Calculated properties

Task: estimate the r2SCAN+rVV10 result for Mg(ClO3)2·2H2O (P21/c).
Answer: ω_max 3647 cm^-1, highest zone-center longitudinal optical phonon frequency 3647 cm^-1, average phonon frequency ⟨ω⟩ 763 cm^-1, Debye temperature θD from the average phonon frequency 1463 K, widest phononic band gap 1820 cm^-1 and E_ZPE 141.8 meV atom⁻¹

Q: What does DFT (r2SCAN) give for Lu2GeO5 (P2_1/c) (absolute temperature 300 K)?
A: The third-order anharmonic force in classically sampled thermal configurations as a percent of the harmonic force is 15, the percentage of the inverse lifetime of heat-carrying phonons due to four-phonon collisions is 8 and the tunnelling contribution as a percentage of thermal conductivity is 13.

Task: estimate the DFT (r2SCAN) result for Zn4Be3Si3O12S (P-43n) (remark: signs depend on the cell's orientation).
Answer: electro-optical coefficient r41 0.57 pm/V

Q: What does r2SCAN + spin-orbit coupling give for positive charge carriers (holes) in copper molybdenum oxide (Cu2MoO4) (Fddd)?
A: The maximum power factor per unit relaxation time (PF/τ) at 300 K is 5.2 ×10¹⁰ W/(m K² s), the maximum power factor per unit relaxation time (PF/τ) at 600 K is 12 ×10¹⁰ W/(m K² s) and the maximum power factor per unit relaxation time (PF/τ) at 900 K is 17 ×10¹⁰ W/(m K² s).

Q: What does DFT (r2SCAN) give for MgZn2MoN4 (I-42m) (remark: signs depend on the cell's orientation)?
A: The d14 coefficient is -2.8 pC/N and the d36 coefficient is -6.4 pC/N.

Task: estimate the DFT (r2SCAN) result for L10 FePt.
Answer: average linear thermal expansion coefficient at 300 K 11.6 ppm/°C, mean CLTE, 300 K to 1000 K 12.1 ppm/°C, coefficient of thermal expansion at 300 K in the full quasiharmonic approximation 12.8 ppm/°C, electronic thermal expansion coefficient αel 0.1 ppm/°C, mode-averaged Grüneisen parameter ⟨γ⟩ at T = 300 K 2.57 and isochoric temperature derivative of pressure at 300 K 7.4 MPa/K

Q: What does DFT (r2SCAN) give for the Ba-Ag compound BaAg (Pnma)?
A: The Ba-projected mean phonon frequency is 65 cm^-1 and the Ag-projected mean phonon frequency is 68 cm^-1.

Q: What does r2SCAN+U give for Sr6Co5O15 (C2)?
A: The vibrational free energy F_vib at T = 50 K is 64 meV atom⁻¹, the vibrational free energy F_vib at T = 100 K is 62 meV atom⁻¹, the vibrational free energy F_vib at T = 200 K is 53 meV atom⁻¹, the vibrational free energy F_vib at T = 298 K is 36 meV atom⁻¹, the vibrational free energy F_vib at T = 600 K is -53 meV atom⁻¹ and the vibrational free energy F_vib at T = 1000 K is -226 meV atom⁻¹.